formula & space group & theory & average volume per atom [Å3/atom] \\
\hline
Sr2HfO4 & Pbam & r²SCAN & 14.8 \\